At the DD-PBE0 on HSE06 geometries level, v_O-W_Hf in monoclinic HfO2 in P2_1/c, #14 (charge -2, spin 1, on the O site with 3 Hf at a mean 2.08 Å, about C1 symmetry, nucleus: Hf with 6 O at 2.07 to 2.40 Å and 1 W at 2.77 Å, 2.77 Å from the atom with the most spin) (remark: hardly checked against measurements for such a metal; the ground state is unsure; the isotropic part lacks core polarization) shows an A_iso(¹⁷⁷Hf) of -11.4 MHz and a ¹⁷⁷Hf dipolar HFC A_dip (A∥ = A_iso + 2A_dip) of 2.35 MHz.
At the HSE06 hybrid DFT level, v_O-Ga_Hf in ordered Hf0.5Zr0.5O2 in Pc, #7 (polar orthorhombic phase, Hf and Zr in alternate (001) planes, charge 0, spin 1/2, on the O site with 2 Hf and 1 Zr at a mean 2.11 Å, about C1 symmetry, nucleus: Hf with 6 O at 2.00 to 2.23 Å, 3.97 Å from the atom with the most spin) (remark: this charge is never the stable one; the isotropic part lacks core polarization) shows an A_iso(¹⁷⁷Hf) of 10.0 MHz and a ¹⁷⁷Hf dipolar HFC A_dip (A∥ = A_iso + 2A_dip) of 2.21 MHz.
At the DD-PBE0 on HSE06 geometries level, Y_Hf-Ti_Hf in hafnon (HfSiO4) (charge 0, spin 1/2, about C1 symmetry, nucleus: Hf with 8 O at 2.08 to 2.69 Å, 4.74 Å from the atom with the most spin) (remark: the isotropic part lacks core polarization) shows an A_iso(¹⁷⁷Hf) of -6.81 MHz and a ¹⁷⁷Hf dipolar HFC A_dip (A∥ = A_iso + 2A_dip) of 0.67 MHz.